{"formula": "KHgSb", "sg": "P63/mmc", "case": "(11-20) surface, 7.2 Å film", "xc": "PBE", "ionization potential [eV]": 3.87}